* strontium nitride fluoride, (11-20)-oriented slab, thickness ≈ 8 Å, indexed as {110} in the underlying cubic cell, Br substituted for the outermost F: PBE VBM depth below vacuum 2.77 eV